DFT results

[PBEsol] Mg2CdAg3 (P-3m1) (remark: doubtful: it includes the strain energy of another functional's geometry): energy of mixing from MgAg and CdAg in the Pm-3m structure = -18.18 meV/atom